DFT-PBE gives gamma-Fe2SiO4 (Fd-3m) (+1.5% biaxial strain in the (001) plane) a density of 4.740 g/cm³, a mean distance to the nearest neighbour of 1.794 Å, a shortest distance from Si to its first shell of neighbours of 1.668 Å, a longest distance from Si to its first shell of neighbours of 1.668 Å and a strain normal to the (001) plane of -1.382 %. When unstrained Fe2SiO4 (spinel, Fd-3m) is measured, the density is 4.85 g/cm³.
DFT-PBEsol predicts that cuprite (cuprous oxide) (+0.8% biaxial strain in the (001) plane) has a density of 6.187 g/cm³, a mean distance to the nearest neighbour of 1.841 Å, a shortest distance from Cu to its first shell of neighbours of 1.841 Å, a longest distance from Cu to its first shell of neighbours of 1.841 Å and a strain normal to the (001) plane of -1.435 %. In experiments on unstrained Cu2O (cuprite, Pn-3m), the density is 6.1 g/cm³ (specific gravity).
DFT-PBE predicts that CoPd3GeSi3 (#6) has a mean distance from the Pd site to its 10 nearest neighbours of 2.678 Å.
MACE-MPA-0 (machine-learned potential) predicts that Ni2In2SnSb (#115) has a bulk modulus of 71 GPa.
DFT-r2SCAN predicts that a free-standing 2D crystal of platinum diselenide (PtSe2) has an ionization potential of 5.99 eV.
PET-OMat-S (machine-learned potential) predicts that RuPbS4 (Cmmm) has a volume of 22.9 Å³ per atom.
rSCAN gives SnGeSiO6 (#3) (remark: doubtful: it includes the strain energy of another functional's geometry) an energy of formation of -2.00 eV per atom.
PBE+D3 predicts that a free-standing 2D crystal of Sb2SSeI2 (+1.5% biaxial strain in its plane) has a mean electron mass of 0.44 electron masses.
DFT-r2SCAN gives PbRuO3 (Pm-3m) (on the lattice of BaRuO3) a calculated band gap of 0.00 eV.
DFT-r2SCAN predicts that Ni2H (#166) (spins ferromagnetic) has a net moment of 0.25 μB per atom.
HSE06@PBE predicts that Ga2AlAs3 (#8) (Cm order with 50% unlike pairs) has a calculated band gap of 1.34 eV.
LDA (VWN) predicts that PbTi2SnO6 (P4/mmm) has a calculated smallest direct gap of 1.293 eV.